Calculated properties

Within HSE, a native O interstitial paired with Zr at the In position in bixbyite In2O3 (Ia-3) (charge 0, spin 1/2, on the In site with 6 O at a mean 2.19 Å, about C1 symmetry, nucleus: Zr with 7 O at 2.01 to 2.23 Å, part of the defect, 2.01 Å from the atom with the most spin) (remark: this charge is never the stable one; the isotropic part is numerically unsure by about 3 MHz; the isotropic part lacks core polarization) is found to have an a_iso(⁹¹Zr) of 12.6 MHz.

Ag at the Hf position in HfZrO4 (Pc) (polar orthorhombic phase, Hf and Zr in alternate (001) planes, charge -2, spin 1/2, about C1 symmetry, nucleus: Zr with 7 O at 2.05 to 2.24 Å, 3.44 Å from the atom with the most spin) was studied in r2SCAN on HSE06 geometries (remark: hardly checked against measurements for such a metal; the isotropic part is numerically unsure by about 3 MHz; the isotropic part lacks core polarization; in a test radical the isotropic part was over 25% off the all-electron value), where its a_iso(⁹¹Zr) equals 2.99 MHz.

Ta at the Zr position paired with Sr at the Zr position in monoclinic ZrO2 (charge -2, spin 1/2, about C1 symmetry, nucleus: Zr with 7 O at 1.99 to 2.32 Å, 3.92 Å from the atom with the most spin) was studied in HSE (remark: hardly checked against measurements for such a metal; the isotropic part is numerically unsure by about 3 MHz; the isotropic part lacks core polarization), where its a_iso(⁹¹Zr) equals 6.78 MHz.

Ca on Ga's site next to Zr on Ga's site in beta-Ga2O3 (C2/m) (charge +1, spin 1/2, on the Ga site with 6 O at a mean 2.00 Å and the Ga site with 6 O at a mean 2.00 Å, about C1 symmetry, nucleus: Zr with 6 O at 1.96 to 2.18 Å, part of the defect, 5.15 Å from the atom with the most spin) was studied in DD-PBE0 on HSE06 geometries (remark: the isotropic part is numerically unsure by about 3 MHz; the isotropic part lacks core polarization), where its a_iso(⁹¹Zr) equals -0.03 MHz.

Within HSE, Zr at the Al position paired with Ti at the Al position in wurtzite AlN (charge 0, spin 1, about Cs symmetry, nucleus: Zr with 5 N at 2.03 to 2.70 Å, part of the defect, 2.81 Å from the atom with the most spin) (remark: hardly checked against measurements for such a metal; the ground state is unsure; much of the isotropic part may be the PAW potential's error; the isotropic part is numerically unsure by about 3 MHz; the orbital term is left out, and may be large; the isotropic part lacks core polarization) is found to have an a_iso(⁹¹Zr) of 11.8 MHz.

Within r2SCAN on HSE06 geometries, Zr at the Al position paired with La at the Al position in alpha-Al2O3 (charge +2, spin 1/2, about C1 symmetry, nucleus: Zr with 6 O at 2.00 to 2.10 Å, part of the defect, 5.41 Å from the atom with the most spin) (remark: the isotropic part is numerically unsure by about 3 MHz; the isotropic part lacks core polarization; in a test radical the isotropic part was over 25% off the all-electron value) is found to have an a_iso(⁹¹Zr) of 0.35 MHz.